At the CCSD(T)//PBE0-D3(BJ) level, the gas-phase reaction AlMeCl2(C2H4) → AlMeCl2 + C2H4 shows a bond dissociation energy at 298 K (as an enthalpy) of 39.1 kJ/mol.
According to harmonic transition-state theory on rev-vdW-DF2, the reaction Rh(EtCp)(CO)2* + O* → Rh(cyclo[C(CHCH3)CHCHCHCH])(CO)2* + OH* on Rh(111) (remark: this method missed its lab check on barriers; the barrier may be too low, as DFT didn't follow the whole path) has a log10 of the forward reaction rate per site in s⁻¹ at unit coverages and 200 °C of 4.5, a log10 of the forward reaction rate per site in s⁻¹ at unit coverages and 300 °C of 6.0 and a log10 of the forward reaction rate per site in s⁻¹ at unit coverages and 400 °C of 7.1.
According to r2SCAN+rVV10, tetragonal (P42/nmc) HfO2 with Ti on 6.25% of the cation sites (clamped to the polar phase's (111) plane at +1% biaxial strain, in its own lowest orientation, one quasi-random Hf30Ti2O64 cell) (remark: the tetragonal cell is distorted, and is tetragonal only on average) has an effective number of nearest neighbors of Ti of 4.9, an average first-shell bond length of Ti of 1.926 Å, an effective number of nearest neighbors of Hf of 6.4, an average first-shell bond length of Hf of 2.121 Å, an effective number of nearest neighbors of O of 3.2 and an average first-shell bond length of O of 2.107 Å.
According to r2SCAN meta-GGA, an O atom (bonded to 1 In and 2 Ga; 3.75 Å from the defect) at an O vacancy holding one H (charge -1; as H on metal; the missing O was bonded to 4 In; nearest metals In at 2.1 Å, In at 2.3 Å, In at 2.3 Å, In at 2.6 Å and Ga at 3.1 Å) in a-InGaO (In:Ga = 1:1) (remark: such values missed their lab check; a learned potential made the glass; it may ionize in a larger cell; metals trap two of the electrons, and in HSE06 such forms are almost never as stable as charge +1) has an electric quadrupole coupling constant C_Q of the O-17 nucleus of 5.16 MHz and a quadrupole asymmetry parameter η of 0.31.
At the B2GP-PLYP-D3(BJ)//ωB97X-D3(BJ) level, the gas-phase electron-impact dissociative ionization IrH(CO) + e⁻ → H⁺ + Ir(CO) + 2e⁻ (remark: not checked against measurements; includes a large, rough spin-orbit shift) shows a thermodynamic threshold energy at 0 K of 16.28 eV.
At the r2SCAN+rVV10 level, the reaction OH(surface) + HCl(g) → Cl(surface) + H2O(g) on Si(100)-(2×1) with one OH and one H on each dimer, all OH on the same side of the dimer row, after replacing 0.8 OH per nm² by Cl (1.18 nm² cell) (remark: this method missed its lab check on metals) shows a mean ΔE_rxn from zero up to this coverage of -0.20 eV.
At the DD-RSH-CAM level, Rh substituting for Ga in zinc blende GaAs (F-43m) shows a zero-phonon line (ZPL) for electron capture at q = +1 of 1.18 eV.
At the r2SCAN meta-GGA level, S substituting for Si at the Σ5 (310)[001] symmetric tilt grain boundary in fluorite NiSi2 (most stable site, one solute atom per 0.92 nm²) shows a shortest S-Si distance from the solute of 2.17 Å, a shortest S-Ni distance from the solute of 2.21 Å, a QTAIM charge of the S solute of -1.32 e and a sulfur solute atomic volume from Voronoi analysis of 17.2 Å³.